We ran SevenNet-0 (machine-learned potential) on CoCs3Br5 [I4/mcm] (biaxial ε∥ = +2%, (001) plane) and found that its strain-induced change in total energy is 1.399 meV atom⁻¹ and its average in-plane normal stress (+ tensile, − compressive) is 0.245 GPa.
When cubic NbKO3 (strained +2.25% in shear between [001] and [110]) is calculated with GGA-PBE, the strain-induced change in total energy is 1.944 meV atom⁻¹ and the tangential stress is 2.111 GPa.
When Zn4SSe2Te [I-4] (+0.75% [100] uniaxial strain) is calculated with GGA-PBE, the strain-induced change in total energy is 0.177 meV atom⁻¹ and the uniaxial tensile stress (negative in compression) is 0.355 GPa.
We ran GGA-PBEsol on CdZnO2 [P-4m2] (+0.5% biaxial strain in the (100) plane) and found that its strain-induced change in total energy is 0.387 meV atom⁻¹ and its average in-plane normal stress (+ tensile, − compressive) is 0.862 GPa.
We ran rev-vdW-DF2 on Ge2Bi2Te5 [R3m] ((0001) in-plane biaxial strain of +1%, no out-of-plane cell relaxation) and found that its strain-induced change in total energy is 1.552 meV atom⁻¹ and its average in-plane normal stress (+ tensile, − compressive) is 0.838 GPa.
When WRuO5 [Amm2] (strained +1.12% in shear between [010] and [001]) is calculated with MACE-MPA-0 (machine-learned potential), the strain-induced change in total energy is 0.111 meV atom⁻¹ and the tangential stress is 0.232 GPa.
We ran LDA on Ge5Si3 [P3m1] (biaxial ε∥ = +1.5%, (0001) plane) and found that its strain-induced change in total energy is 5.789 meV atom⁻¹ and its average in-plane normal stress (+ tensile, − compressive) is 2.863 GPa.
We ran GGA-PBEsol on SiO2 [Cc] (+2.4% shear strain between [100] and [010]) and found that its strain-induced change in total energy is 0.466 meV atom⁻¹ and its tangential stress is 0.486 GPa.
We ran MACE-MPA-0 (machine-learned potential) on Ni2Co3Si10 [I4/mmm] (biaxial ε∥ = -2.4%, (110) plane) and found that its strain-induced change in total energy is 9.178 meV atom⁻¹ and its average in-plane normal stress (+ tensile, − compressive) is -4.736 GPa.
We ran PET-OMAD-S (machine-learned potential) on wurtzite ZnS (+1% [0001] uniaxial strain, lateral dimensions fixed) and found that its strain-induced change in total energy is 0.850 meV atom⁻¹ and its uniaxial tensile stress (negative in compression) is 1.420 GPa.
When C15 ZrZn2 [Fd-3m] (-3% uniaxial strain along [001], other dimensions held) is calculated with PET-OMat-S (machine-learned potential), the strain-induced change in total energy is 8.856 meV atom⁻¹ and the uniaxial tensile stress (negative in compression) is -5.792 GPa.
When L1₁-ordered CuPt (+2% [0001] uniaxial strain) is calculated with MEAM (force field), the strain-induced change in total energy is 2.204 meV atom⁻¹ and the uniaxial tensile stress (negative in compression) is 2.550 GPa.